DFT results

We ran DFT (r2SCAN) on Pd5Sr [P6/mmm] and found that its ratio of the second-largest to the largest principal plasma energy is 0.81, its α_sol (flat surface) is 35 %, its visible light transmittance of a film 10 nm thick is 27 %, its plasmonic figure of merit −ε′/ε″ at 633 nm is 0.51, its reflectivity at 633 nm is 63 % and its difference in %R between polarizations (λ = 633 nm) is 7 points.
We ran r2SCAN+rVV10 on Pd2Sr2Ge [Fdd2] and found that its cell volume per atom is 23.5 Å^3/atom.
When zircon-type GdAsO4 is calculated with hybrid DFT (HSE06) (remark: the magnetic order is undecided), the maximum local magnetic moment is 6.89 Bohr magnetons, the spontaneous magnetization is 0.00 T and the energy change from FM to the most stable non-FM ordering is 0.0 meV per magnetic atom.
We ran DFT (r2SCAN) on Sn2NiHf6(21-30) [P-62m] (spin polarisation off) and found that its surface energy per unit area is 1.89 J m⁻².
When USr2BaN4 [Fmm2] is calculated with DFT (r2SCAN), the cell volume per atom is 18.7 Å^3/atom.
We ran r2SCAN+rVV10 on YSbSe3 [P21/m] and found that its cell volume per atom is 28.4 Å^3/atom.
When Sc2(CN2)3 [R-3c] is calculated with DD-RSH-CAM, the calculated DD-RSH-CAM direct–fundamental gap difference E_g,dir − E_g is 0.05 eV.
We ran Boltzmann equation in r2SCAN+rVV10 on Mg2Zn3SeS4 [I-4m2] and found that its relative coherence contribution to the lattice thermal conductivity at 300 K (BTE, r2SCAN) is 1.38 %, its κ_ph anisotropy ratio (max/min, 300 K, r2SCAN-BTE) is 1.83, its vdW-corrected r2SCAN phonon thermal conductivity κ_ph in the direction of poorest heat conduction at 300 K is 8.50 W/m-K, its average frequency-normalised phonon linewidth at 300 K (Boltzmann transport, r2SCAN) is 1.28 % and its orientation-averaged phonon thermal conductivity at 300 K from r²SCAN Boltzmann transport calculations is 13.17 W/m-K.
When Sc2Cu2Ba4O9 [Fmmm] is calculated with Boltzmann equation in r2SCAN+U, the wave-like tunneling fraction of the lattice thermal conductivity at 300 K from the Boltzmann transport equation with r2SCAN+U is 14.40 % and the average phonon linewidth-to-frequency ratio at 300 K from the Boltzmann transport equation with r2SCAN+U is 3.79 %.
We ran DFT (r2SCAN) on VZrF6 [Fm-3m] and found that its K_0 is 84 GPa.
We ran DFT (r2SCAN) on MgCu2GeSeS3(221) [Cm] and found that its surface energy per unit area is 0.57 J m⁻².
When Y2CaO2 [I4/mmm] is calculated with phonons alone in r2SCAN, at 300 K, the electron λ_mfp (300 K, r2SCAN, any SOC correction applied) is 14.9 nm and the phonon-limited electrical resistivity at 300 K is 17.20 μΩ·cm.